DFT results

1. Ba$_3$MnThS$_6$ (R$\bar{3}$c): r²SCAN+rVV10 electric field gradient V$_{zz}$ at Ba 5.35 ×10²¹ V/m², barium electric field gradient (EFG) asymmetry parameter 0.08, Ba quadrupolar coupling constant C$_Q$ (absolute value) 30.5 MHz, maximum barium nuclear quadrupole resonance (NQR) frequency 15.3 MHz, electric field gradient V$_{zz}$ at Mn -0.61 ×10²¹ V/m², manganese electric field gradient (EFG) asymmetry parameter 0.01
2. MgNi$_6$ZnN$_2$ (Fm$\bar{3}$m): r2SCAN electric field gradient V$_{zz}$ at Mg 0.00 ×10²¹ V/m², electric field gradient V$_{zz}$ at Ni 3.61 ×10²¹ V/m², nickel electric field gradient (EFG) asymmetry parameter 0.02, Ni quadrupolar coupling constant C$_Q$ (absolute value) 14.1 MHz, maximum nickel nuclear quadrupole resonance (NQR) frequency 7.07 MHz, electric field gradient V$_{zz}$ at Zn 0.00 ×10²¹ V/m²
3. Bi$_2$SnF$_8$ (C2/m): r2SCAN electric field gradient V$_{zz}$ at Bi 12.3 ×10²¹ V/m², bismuth electric field gradient (EFG) asymmetry parameter 0.52, Bi quadrupolar coupling constant C$_Q$ (absolute value) 125 MHz, maximum bismuth nuclear quadrupole resonance (NQR) frequency 20.4 MHz, electric field gradient V$_{zz}$ at Sn 7.82 ×10²¹ V/m², tin electric field gradient (EFG) asymmetry parameter 0.34
4. KAg$_2$PuCl$_6$ (R$\bar{3}$): r²SCAN+U electric field gradient V$_{zz}$ at Cl 5.35 ×10²¹ V/m², chlorine electric field gradient (EFG) asymmetry parameter 0.28, Cl quadrupolar coupling constant C$_Q$ (absolute value) 10.6 MHz, maximum chlorine nuclear quadrupole resonance (NQR) frequency 5.35 MHz
5. RhPd$_{14}$Zn (Amm2): r2SCAN electric field gradient V$_{zz}$ at Rh -4.31 ×10²¹ V/m², rhodium electric field gradient (EFG) asymmetry parameter 0.73, electric field gradient V$_{zz}$ at Zn 0.82 ×10²¹ V/m², zinc electric field gradient (EFG) asymmetry parameter 0.02, Zn quadrupolar coupling constant C$_Q$ (absolute value) 2.42 MHz, maximum zinc nuclear quadrupole resonance (NQR) frequency 0.726 MHz
6. Rb$_2$NaReO$_4$ (I$\bar{4}$): r2SCAN electric field gradient V$_{zz}$ at Na 0.09 ×10²¹ V/m², sodium electric field gradient (EFG) asymmetry parameter 0.00, Na quadrupolar coupling constant C$_Q$ (absolute value) 0.226 MHz, maximum sodium nuclear quadrupole resonance (NQR) frequency 0.113 MHz, electric field gradient V$_{zz}$ at Re 51.6 ×10²¹ V/m², rhenium electric field gradient (EFG) asymmetry parameter 0.00
7. SrAg$_3$Al$_2$ (Cmcm): r2SCAN electric field gradient V$_{zz}$ at Sr -2.92 ×10²¹ V/m², strontium electric field gradient (EFG) asymmetry parameter 0.77, Sr quadrupolar coupling constant C$_Q$ (absolute value) 21.6 MHz, maximum strontium nuclear quadrupole resonance (NQR) frequency 3.42 MHz, electric field gradient V$_{zz}$ at Al -0.87 ×10²¹ V/m², aluminum electric field gradient (EFG) asymmetry parameter 0.40
8. SrCu$_2$ZnAl (Imm2): r2SCAN electric field gradient V$_{zz}$ at Sr -1.15 ×10²¹ V/m², strontium electric field gradient (EFG) asymmetry parameter 0.09, Sr quadrupolar coupling constant C$_Q$ (absolute value) 8.46 MHz, maximum strontium nuclear quadrupole resonance (NQR) frequency 1.41 MHz, electric field gradient V$_{zz}$ at Zn 3.69 ×10²¹ V/m², zinc electric field gradient (EFG) asymmetry parameter 0.10
9. Rh$_4$Pt$_2$Sn$_2$B (I4/mmm): r2SCAN electric field gradient V$_{zz}$ at Rh -3.84 ×10²¹ V/m², rhodium electric field gradient (EFG) asymmetry parameter 0.31, electric field gradient V$_{zz}$ at Sn -3.94 ×10²¹ V/m², tin electric field gradient (EFG) asymmetry parameter 0.00, electric field gradient V$_{zz}$ at B 0.20 ×10²¹ V/m², boron electric field gradient (EFG) asymmetry parameter 0.00
10. Ca$_6$AuIn$_2$ (P4$_2$/mnm): r2SCAN electric field gradient V$_{zz}$ at In -7.02 ×10²¹ V/m², indium electric field gradient (EFG) asymmetry parameter 0.26, In quadrupolar coupling constant C$_Q$ (absolute value) 131 MHz, maximum indium nuclear quadrupole resonance (NQR) frequency 21.7 MHz
11. Cs$_2$TeI$_2$Br$_4$ (I4/mmm): r²SCAN+rVV10 electric field gradient V$_{zz}$ at Cs 0.99 ×10²¹ V/m², cesium electric field gradient (EFG) asymmetry parameter 0.00, Cs quadrupolar coupling constant C$_Q$ (absolute value) 0.082 MHz, maximum cesium nuclear quadrupole resonance (NQR) frequency 0.018 MHz, electric field gradient V$_{zz}$ at Te -13.1 ×10²¹ V/m², tellurium electric field gradient (EFG) asymmetry parameter 0.00
12. Tl$_4$SrZn$_3$F$_{12}$ (Im$\bar{3}$m): r2SCAN electric field gradient V$_{zz}$ at Tl 5.22 ×10²¹ V/m², thallium electric field gradient (EFG) asymmetry parameter 0.00, electric field gradient V$_{zz}$ at Sr 0.00 ×10²¹ V/m², electric field gradient V$_{zz}$ at Zn -5.56 ×10²¹ V/m², zinc electric field gradient (EFG) asymmetry parameter 0.00, Zn quadrupolar coupling constant C$_Q$ (absolute value) 16.4 MHz
13. Pb2LaSbO6 (R-3): r2SCAN electric field gradient V$_{zz}$ at Sb -3.77 ×10²¹ V/m², antimony electric field gradient (EFG) asymmetry parameter 0.00, Sb quadrupolar coupling constant C$_Q$ (absolute value) 49.4 MHz, maximum antimony nuclear quadrupole resonance (NQR) frequency 14.8 MHz, electric field gradient V$_{zz}$ at O 6.10 ×10²¹ V/m², oxygen electric field gradient (EFG) asymmetry parameter 0.57
14. Cs$_2$SnS$_2$ (P2$_1$/c): r²SCAN+rVV10 electric field gradient V$_{zz}$ at Sn -18.6 ×10²¹ V/m², tin electric field gradient (EFG) asymmetry parameter 0.58
15. LaTa$_3$O$_9$ (P2$_1$/m): r2SCAN electric field gradient V$_{zz}$ at La 16.1 ×10²¹ V/m², lanthanum electric field gradient (EFG) asymmetry parameter 0.11, La quadrupolar coupling constant C$_Q$ (absolute value) 80.3 MHz, maximum lanthanum nuclear quadrupole resonance (NQR) frequency 17.2 MHz
16. Rb$_2$(N$_3$)I (P4/mbm): r²SCAN+rVV10 electric field gradient V$_{zz}$ at Rb 0.52 ×10²¹ V/m², rubidium electric field gradient (EFG) asymmetry parameter 0.00, Rb quadrupolar coupling constant C$_Q$ (absolute value) 1.69 MHz, maximum rubidium nuclear quadrupole resonance (NQR) frequency 0.846 MHz, electric field gradient V$_{zz}$ at I 2.23 ×10²¹ V/m², iodine electric field gradient (EFG) asymmetry parameter 0.48
17. CuPdRh2O6 (Cmmm): r²SCAN+U electric field gradient V$_{zz}$ at Cu -14.3 ×10²¹ V/m², copper electric field gradient (EFG) asymmetry parameter 0.02, Cu quadrupolar coupling constant C$_Q$ (absolute value) 76.2 MHz, maximum copper nuclear quadrupole resonance (NQR) frequency 38.1 MHz, electric field gradient V$_{zz}$ at Rh 11.8 ×10²¹ V/m², rhodium electric field gradient (EFG) asymmetry parameter 0.06
18. CaAlCmO4 (I4mm): r2SCAN electric field gradient V$_{zz}$ at Ca -2.59 ×10²¹ V/m², calcium electric field gradient (EFG) asymmetry parameter 0.00, Ca quadrupolar coupling constant C$_Q$ (absolute value) 2.56 MHz, maximum calcium nuclear quadrupole resonance (NQR) frequency 0.548 MHz, electric field gradient V$_{zz}$ at Al 1.88 ×10²¹ V/m², aluminum electric field gradient (EFG) asymmetry parameter 0.00
19. NiPd$_9$Cu$_2$ (P4/mmm): r2SCAN electric field gradient V$_{zz}$ at Ni 6.86 ×10²¹ V/m², nickel electric field gradient (EFG) asymmetry parameter 0.00, Ni quadrupolar coupling constant C$_Q$ (absolute value) 26.9 MHz, maximum nickel nuclear quadrupole resonance (NQR) frequency 13.4 MHz, electric field gradient V$_{zz}$ at Cu 0.19 ×10²¹ V/m², copper electric field gradient (EFG) asymmetry parameter 0.00
20. Hf$_5$Si$_3$ (P6$_3$/mcm): r2SCAN electric field gradient V$_{zz}$ at Si 2.98 ×10²¹ V/m², silicon electric field gradient (EFG) asymmetry parameter 0.59
21. TlTiVCl$_6$ (C2/c): r²SCAN+U+rVV10 electric field gradient V$_{zz}$ at V 0.43 ×10²¹ V/m², vanadium electric field gradient (EFG) asymmetry parameter 0.13, V quadrupolar coupling constant C$_Q$ (absolute value) 0.544 MHz, maximum vanadium nuclear quadrupole resonance (NQR) frequency 0.116 MHz
22. Cu2ZnAlS4 (I-42m): r2SCAN electric field gradient V$_{zz}$ at S 1.74 ×10²¹ V/m², sulfur electric field gradient (EFG) asymmetry parameter 0.27, S quadrupolar coupling constant C$_Q$ (absolute value) 2.92 MHz, maximum sulfur nuclear quadrupole resonance (NQR) frequency 1.48 MHz
23. RbNaTiBr$_6$ (P312): r²SCAN+rVV10 electric field gradient V$_{zz}$ at Rb -1.11 ×10²¹ V/m², rubidium electric field gradient (EFG) asymmetry parameter 0.00, Rb quadrupolar coupling constant C$_Q$ (absolute value) 3.59 MHz, maximum rubidium nuclear quadrupole resonance (NQR) frequency 1.80 MHz, electric field gradient V$_{zz}$ at Na 0.25 ×10²¹ V/m², sodium electric field gradient (EFG) asymmetry parameter 0.00
24. LaFeC$_2$ (P4$_1$): r2SCAN electric field gradient V$_{zz}$ at La 3.76 ×10²¹ V/m², lanthanum electric field gradient (EFG) asymmetry parameter 0.87, La quadrupolar coupling constant C$_Q$ (absolute value) 18.7 MHz, maximum lanthanum nuclear quadrupole resonance (NQR) frequency 3.69 MHz, electric field gradient V$_{zz}$ at Fe 8.75 ×10²¹ V/m², iron electric field gradient (EFG) asymmetry parameter 0.73
25. Li$_4$HgAs$_2$ (R$\bar{3}$m): r2SCAN electric field gradient V$_{zz}$ at As 20.8 ×10²¹ V/m², arsenic electric field gradient (EFG) asymmetry parameter 0.00, As quadrupolar coupling constant C$_Q$ (absolute value) 156 MHz, maximum arsenic nuclear quadrupole resonance (NQR) frequency 78.2 MHz
26. CsKPoO3 (P-3m1): r2SCAN electric field gradient V$_{zz}$ at Cs 2.60 ×10²¹ V/m², cesium electric field gradient (EFG) asymmetry parameter 0.00, Cs quadrupolar coupling constant C$_Q$ (absolute value) 0.216 MHz, maximum cesium nuclear quadrupole resonance (NQR) frequency 0.046 MHz, electric field gradient V$_{zz}$ at Po -63.4 ×10²¹ V/m², polonium electric field gradient (EFG) asymmetry parameter 0.00
27. Sc$_3$Mg$_2$Ru (Cmmm): r2SCAN electric field gradient V$_{zz}$ at Ru 2.96 ×10²¹ V/m², ruthenium electric field gradient (EFG) asymmetry parameter 0.83, Ru quadrupolar coupling constant C$_Q$ (absolute value) 33.0 MHz, maximum ruthenium nuclear quadrupole resonance (NQR) frequency 8.97 MHz
28. Ba$_2$InAlSe$_5$ (Cmc2$_1$): r²SCAN+rVV10 electric field gradient V$_{zz}$ at In 3.73 ×10²¹ V/m², indium electric field gradient (EFG) asymmetry parameter 0.20, In quadrupolar coupling constant C$_Q$ (absolute value) 69.7 MHz, maximum indium nuclear quadrupole resonance (NQR) frequency 11.6 MHz, electric field gradient V$_{zz}$ at Al -1.02 ×10²¹ V/m², aluminum electric field gradient (EFG) asymmetry parameter 0.89
29. Ca$_2$MgPuO$_6$ (P2$_1$/c): r²SCAN+U electric field gradient V$_{zz}$ at Ca -2.52 ×10²¹ V/m², calcium electric field gradient (EFG) asymmetry parameter 0.51, Ca quadrupolar coupling constant C$_Q$ (absolute value) 2.49 MHz, maximum calcium nuclear quadrupole resonance (NQR) frequency 0.518 MHz, electric field gradient V$_{zz}$ at Mg 0.32 ×10²¹ V/m², magnesium electric field gradient (EFG) asymmetry parameter 0.37
30. B19 MgCd: r2SCAN electric field gradient V$_{zz}$ at Mg -0.09 ×10²¹ V/m², magnesium electric field gradient (EFG) asymmetry parameter 0.53, Mg quadrupolar coupling constant C$_Q$ (absolute value) 0.443 MHz, maximum magnesium nuclear quadrupole resonance (NQR) frequency 0.127 MHz, electric field gradient V$_{zz}$ at Cd 1.78 ×10²¹ V/m², cadmium electric field gradient (EFG) asymmetry parameter 0.10
31. SrMg$_4$ (I4/m): r2SCAN electric field gradient V$_{zz}$ at Sr -1.45 ×10²¹ V/m², strontium electric field gradient (EFG) asymmetry parameter 0.00, Sr quadrupolar coupling constant C$_Q$ (absolute value) 10.7 MHz, maximum strontium nuclear quadrupole resonance (NQR) frequency 1.78 MHz, electric field gradient V$_{zz}$ at Mg -0.37 ×10²¹ V/m², magnesium electric field gradient (EFG) asymmetry parameter 0.66
32. LaTi$_2$Ga$_4$ (I4/mmm): r2SCAN electric field gradient V$_{zz}$ at La 7.74 ×10²¹ V/m², lanthanum electric field gradient (EFG) asymmetry parameter 0.00, La quadrupolar coupling constant C$_Q$ (absolute value) 38.6 MHz, maximum lanthanum nuclear quadrupole resonance (NQR) frequency 8.26 MHz, electric field gradient V$_{zz}$ at Ti -1.22 ×10²¹ V/m², titanium electric field gradient (EFG) asymmetry parameter 0.00